DFT results

Crystal; System; Method; Remark; Result
Ru(0001) (clean surface); "(cyclopentadienyl)tris(dimethylamido)hafnium adsorbed on a full inhibitor layer of benzenethiol (bound by PhSH → C6H5* + S* + ½ H2; 1.9 per nm²), less one molecule per cell,, 1.57 nm² cell"; transition-state theory on rev-vdW-DF2//r²SCAN+rVV10; "not checked against measurements; with estimated vibrations"; "Arrhenius activation energy for molecular desorption (250 °C) 1.94 eV; 150 °C rate constant for desorption as the intact molecule, as log10(k/s⁻¹) 0.8; 250 °C rate constant for desorption as the intact molecule, as log10(k/s⁻¹) 5.2; 350 °C rate constant for desorption as the intact molecule, as log10(k/s⁻¹) 8.2"
amorphous Si3N4 with 4.3 NH2 and 4.3 NH per nm²; phenol adsorbed, 1.16 nm² cell; transition-state theory on rev-vdW-DF2//r²SCAN+rVV10; "not checked against measurements; one patch of a glass that a learned potential made; the slab has a lower form"; "Arrhenius activation energy for molecular desorption (250 °C) 0.92 eV; 150 °C rate constant for desorption as the intact molecule, as log10(k/s⁻¹) 6.8; 250 °C rate constant for desorption as the intact molecule, as log10(k/s⁻¹) 8.9; 350 °C rate constant for desorption as the intact molecule, as log10(k/s⁻¹) 10.3; 450 °C rate constant for desorption as the intact molecule, as log10(k/s⁻¹) 11.3"
bare TiN(100) surface; "MoCl5 adsorbed on a full inhibitor layer of 1-hexyne (bound by BuCCH → C6H9* + ½ H2; 5.6 per nm²), 1.78 nm² cell"; transition-state theory on rev-vdW-DF2//r²SCAN+rVV10; "not checked against measurements; it binds more strongly between the inhibitors; the adsorbed precursor is ionized, so this holds only at about one per cell; with estimated vibrations"; "Arrhenius activation energy for molecular desorption (400 °C) 0.82 eV; 250 °C rate constant for desorption as the intact molecule, as log10(k/s⁻¹) 9.0; 400 °C rate constant for desorption as the intact molecule, as log10(k/s⁻¹) 10.7; 550 °C rate constant for desorption as the intact molecule, as log10(k/s⁻¹) 11.8"
model SiOCH: methylated a-SiO2, 2.8 Si-CH3 nm⁻², 1.4 OH nm⁻²; phenylphosphonic acid adsorbed, 1.45 nm² cell; transition-state theory on HSE06-D3(BJ)//r²SCAN+rVV10; "not checked against measurements; one patch of a glass that a learned potential made; the slab may have a lower form"; "Arrhenius activation energy for molecular desorption (250 °C) 1.46 eV; 150 °C rate constant for desorption as the intact molecule, as log10(k/s⁻¹) 1.9; 250 °C rate constant for desorption as the intact molecule, as log10(k/s⁻¹) 5.2; 350 °C rate constant for desorption as the intact molecule, as log10(k/s⁻¹) 7.4; 450 °C rate constant for desorption as the intact molecule, as log10(k/s⁻¹) 9.0"
a-HfO2 slab with 6.7 surface OH per nm²; "tetrakis(dimethylamido)hafnium adsorbed on a full inhibitor layer of benzenethiol (bound by PhSH + OH* → C6H5S* + H2O; 4.2 per nm²), less one molecule per cell,, 1.19 nm² cell"; transition-state theory on HSE06-D3(BJ)//r²SCAN+rVV10; "not checked against measurements; one patch of a glass that a learned potential made; with estimated vibrations"; "Arrhenius activation energy for molecular desorption (250 °C) 0.85 eV; 150 °C rate constant for desorption as the intact molecule, as log10(k/s⁻¹) 8.9; 250 °C rate constant for desorption as the intact molecule, as log10(k/s⁻¹) 10.9; 350 °C rate constant for desorption as the intact molecule, as log10(k/s⁻¹) 12.2"
W(110) (clean surface); "bis(tert-butylimido)bis(dimethylamido)molybdenum adsorbed on a full inhibitor layer of (dimethylamino)trimethylsilane (bound by SiMe3(NMe2) → SiC5H14N* + ½ H2; 2.0 per nm²), less one molecule per cell,, 1.48 nm² cell"; transition-state theory on optB88-vdW//r²SCAN+rVV10; "not checked against measurements; the inhibitors move aside, over an unknown barrier; with estimated vibrations"; "Arrhenius activation energy for molecular desorption (250 °C) 3.14 eV; 150 °C rate constant for desorption as the intact molecule, as log10(k/s⁻¹) -13.9; 250 °C rate constant for desorption as the intact molecule, as log10(k/s⁻¹) -6.7; 350 °C rate constant for desorption as the intact molecule, as log10(k/s⁻¹) -1.9"
Cu2O(100) with bridging OH at an areal density of 5.6/nm², standing in for copper's native oxide; pyridine adsorbed, 1.43 nm² cell; transition-state theory on rev-vdW-DF2//r²SCAN+rVV10; not checked against measurements; "Arrhenius activation energy for molecular desorption (250 °C) 0.55 eV; 150 °C rate constant for desorption as the intact molecule, as log10(k/s⁻¹) 9.7; 250 °C rate constant for desorption as the intact molecule, as log10(k/s⁻¹) 11.0; 350 °C rate constant for desorption as the intact molecule, as log10(k/s⁻¹) 11.8; 450 °C rate constant for desorption as the intact molecule, as log10(k/s⁻¹) 12.4"
a-TiO2 slab with 4.1 surface OH per nm²; butanal adsorbed, 1.46 nm² cell; transition-state theory on HSE06-D3(BJ)//r²SCAN+rVV10; "not checked against measurements; one patch of a glass that a learned potential made"; "Arrhenius activation energy for molecular desorption (250 °C) 1.11 eV; 150 °C rate constant for desorption as the intact molecule, as log10(k/s⁻¹) 4.5; 250 °C rate constant for desorption as the intact molecule, as log10(k/s⁻¹) 7.1; 350 °C rate constant for desorption as the intact molecule, as log10(k/s⁻¹) 8.8; 450 °C rate constant for desorption as the intact molecule, as log10(k/s⁻¹) 10.0"
Mo native oxide, modeled as a-MoO3 with 4.1 OH/nm²; "tricarbonyl(trimethylenemethane)ruthenium adsorbed on a full inhibitor layer of (dimethylamino)trimethylsilane (bound by SiMe3(NMe2) + H* → SiC3H9* + C2H7N; 2.7 per nm²), less one molecule per cell,, 1.46 nm² cell"; transition-state theory on r²SCAN+rVV10; "not checked against measurements; a structure isn't fully relaxed; one patch of a glass that a learned potential made; with estimated vibrations"; "Arrhenius activation energy for molecular desorption (250 °C) 0.79 eV; base-10 logarithm of the Arrhenius A factor for non-dissociative desorption in s⁻¹ at 250 °C 17.6; 150 °C rate constant for desorption as the intact molecule, as log10(k/s⁻¹) 8.2; 250 °C rate constant for desorption as the intact molecule, as log10(k/s⁻¹) 10.0; 350 °C rate constant for desorption as the intact molecule, as log10(k/s⁻¹) 11.2"
a-Al2O3 slab with 7.2 surface OH per nm²; "MoO2Cl2 adsorbed on a full inhibitor layer of 1,3-diisopropylimidazol-2-ylidene (bound by IiPr → IiPr*; 0.9 per nm²), 1.11 nm² cell"; transition-state theory on optB88-vdW//r²SCAN+rVV10; "not checked against measurements; one patch of a glass that a learned potential made; the slab has a lower form; with estimated vibrations"; "Arrhenius activation energy for molecular desorption (400 °C) 1.81 eV; 250 °C rate constant for desorption as the intact molecule, as log10(k/s⁻¹) 0.0; 400 °C rate constant for desorption as the intact molecule, as log10(k/s⁻¹) 3.9; 550 °C rate constant for desorption as the intact molecule, as log10(k/s⁻¹) 6.4"
hydroxylated monoclinic ZrO2(-111) with 4.5 bridging OH nm⁻²; "bis(ethylcyclopentadienyl)ruthenium adsorbed on a full inhibitor layer of ethanol (bound by EtOH + OH* → C2H5O* + H2O; 4.5 per nm²), less one molecule per cell,, 1.33 nm² cell"; transition-state theory on r²SCAN+rVV10; "not checked against measurements; with estimated vibrations"; "Arrhenius activation energy for molecular desorption (250 °C) 0.79 eV; base-10 logarithm of the Arrhenius A factor for non-dissociative desorption in s⁻¹ at 250 °C 18.2; 150 °C rate constant for desorption as the intact molecule, as log10(k/s⁻¹) 8.8; 250 °C rate constant for desorption as the intact molecule, as log10(k/s⁻¹) 10.6; 350 °C rate constant for desorption as the intact molecule, as log10(k/s⁻¹) 11.8"
Cu(111) (clean surface); "RuO4 adsorbed on a full inhibitor layer of benzenethiol (bound by PhSH → C6H5S* + ½ H2; 5.4 per nm²), 1.48 nm² cell"; transition-state theory on rev-vdW-DF2//r²SCAN+rVV10; "not checked against measurements; the adsorbed precursor is ionized, so this holds only at about one per cell; with estimated vibrations"; "Arrhenius activation energy for molecular desorption (250 °C) 0.69 eV; 150 °C rate constant for desorption as the intact molecule, as log10(k/s⁻¹) 7.1; 250 °C rate constant for desorption as the intact molecule, as log10(k/s⁻¹) 8.7; 350 °C rate constant for desorption as the intact molecule, as log10(k/s⁻¹) 9.8"
model ruthenium native oxide, disordered RuO2 on Ru(0001), OH density 3.8 per nm²; "tetrakis(dimethylamido)hafnium adsorbed on a full inhibitor layer of acetic acid (bound by AcOH + OH* → C2H3O2* + H2O; 3.8 per nm²), 1.57 nm² cell"; transition-state theory on optB88-vdW//r²SCAN+rVV10; "not checked against measurements; its electronic state is in doubt; one patch of a glass that a learned potential made; with estimated vibrations"; "Arrhenius activation energy for molecular desorption (250 °C) 1.35 eV; 150 °C rate constant for desorption as the intact molecule, as log10(k/s⁻¹) 6.2; 250 °C rate constant for desorption as the intact molecule, as log10(k/s⁻¹) 9.2; 350 °C rate constant for desorption as the intact molecule, as log10(k/s⁻¹) 11.3"
Mo(110) + (2×1)-O(3-fold hollow) at θ = 1/2; tetrakis(dimethylamido)hafnium adsorbed, 1.12 nm² cell; transition-state theory on optB88-vdW//r²SCAN+rVV10; "not checked against measurements; the adsorbed molecule has a nearly broken bond"; "Arrhenius activation energy for molecular desorption (250 °C) 2.90 eV; 150 °C rate constant for desorption as the intact molecule, as log10(k/s⁻¹) -10.7; 250 °C rate constant for desorption as the intact molecule, as log10(k/s⁻¹) -4.0; 350 °C rate constant for desorption as the intact molecule, as log10(k/s⁻¹) 0.4; 450 °C rate constant for desorption as the intact molecule, as log10(k/s⁻¹) 3.6"